Computed values

Formula  Space group  Case  Theory  Remark  Result
NbC  Fm-3m  vacancy-mediated antimony diffusion, substitutional on the C site, paired with V_C  RPBE on r2SCAN geometries  not checked against measurements; the ideal crystal is unstable in this method; activation energies built on it missed their lab check  migration barrier (in all three dimensions) 2.93 eV; top of the highest hop in which the guest moves (above the lowest guest-vacancy pair) 2.73 eV
diffusion of the pair of substitutional Si and a vacancy on Ni sites in bulk CsCl-type NiAl  -  -  RPBE  not checked against measurements; the defect's lowest form includes an antisite, and might come apart; a path might leave an antisite behind  migration barrier 2.11 eV
ZrB2  P6/mmm  vacancy-mediated zinc diffusion, substitutional on the Zr site, paired with V_Zr  r2SCAN  not checked against measurements; activation energies built on it missed their lab check  migration barrier (within the (001) plane) 4.42 eV; upper bound on the migration barrier (in all three dimensions) 8.23 eV; top of the highest hop in which the guest moves (above the lowest guest-vacancy pair) 0.02 eV
diffusion of the interstitial F along the (114)[1-10] symmetric tilt grain boundary in C11b MoSi2  -  -  r2SCAN  not checked against measurements; some host atoms leave their sites in the lowest form  migration barrier (along [1-10]) 2.02 eV; migration barrier (along [22-1]) 2.02 eV; migration barrier in the easiest direction minus the bulk's 1.55 eV; migration barrier in the easiest direction minus the bulk's, plus the segregation energy -1.72 eV
HfC  Fm-3m  Ag_i diffusion  PBEsol on r2SCAN geometries  not checked against measurements  migration barrier (in all three dimensions) 2.84 eV; solution energy at the highest saddle (against bulk Ag) 10.92 eV; energy of the true interstitial above the lowest form, where it takes a host atom's site 1.82 eV; migration barrier as a true interstitial, never resting on a host atom's site 1.02 eV
diffusion of the pair of substitutional Mo and a vacancy on Ti sites along the (131) twin boundary in C54 TiSi2  -  with a the shortest axis and c the longest  PBEsol  not checked against measurements; a path might leave an antisite behind; a lower path may exist  migration barrier (along [10-1]) 4.64 eV
Hf  P63/mmc  Ni migration by the interstitial mechanism  optB86b-vdW on r2SCAN geometries  not checked against measurements; a lower path may be missing; activation energies built on it missed their lab check  migration barrier (along [001]) 0.38 eV; upper bound on the migration barrier (in all three dimensions) 0.40 eV
NbB2  P6/mmm  Li_i diffusion  optB86b-vdW on r2SCAN geometries  not checked against measurements  migration barrier (within the (001) plane) 0.30 eV; migration barrier (in all three dimensions) 1.32 eV; solution energy at the highest saddle (against bulk Li) 6.45 eV; energy of the true interstitial above the lowest form, where it takes a host atom's site 0.04 eV; migration barrier as a true interstitial, never resting on a host atom's site 0.28 eV
Si2N2O  Cmc21  Co migration by the interstitial mechanism, path: the lowest for long-range travel along one line, charge 0  HSE06  not checked against measurements  migration barrier 0.53 eV
diffusion of the pair of substitutional Cl and a vacancy on Ru sites in bulk CsCl-type RuAl  -  -  PBEsol  not checked against measurements  migration barrier 2.36 eV
Ag  Fm-3m  vacancy-mediated beryllium diffusion, substitutional on the Ag site, paired with V_Ag  r2SCAN  not checked against measurements  migration barrier (in all three dimensions) 0.30 eV; top of the highest hop in which the guest moves (above the lowest guest-vacancy pair) 0.29 eV; solute-vacancy binding energy (positive if they attract) 0.03 eV
ScAl  Pm-3m  vacancy-mediated chromium diffusion, substitutional on the Al site, paired with V_Al  optB86b-vdW on r2SCAN geometries  not checked against measurements; the whole cell distorts, so it may depend on the cell's size; an upper bound; activation energies built on it missed their lab check  migration barrier (in all three dimensions) 2.55 eV; top of the highest hop in which the guest moves (above the lowest guest-vacancy pair) 1.60 eV